Simulation summary

Within PBEsol+SOC, YAcRb2Te4 (P2/m, #10) (remark: doubtful: it includes the strain energy of another functional's geometry) is found to have a ΔH_f of -1.38 eV atom⁻¹. MgSb2 (Immm, #71) was studied in PET-MAD-S 1.6 (machine-learned potential), where its lowest zone-center optical phonon frequency (negative if imaginary) equals -61.31 cm-1.